compound & system & functional & shortest C-Mo distance [Å] & Bader charge of the C solute [e] & Voronoi volume of the C solute [Å³] \\
\hline
interstitial C atom at the 48.9° asymmetric Σ51 grain boundary (1 -4 0)/(-10 -2 7) of bcc Mo & 123 sites prescreened with a machine-learned potential, this one at rank 104 from the most stable, 0.81 solute atoms per square nanometre & r²SCAN & 1.96 & -1.53 & 9.6 \\